DFT results

* scandium iridium silicide (Sc₃IrSi₃) in No. 62, (312)-oriented surface: r²SCAN vacuum work function 4.02 eV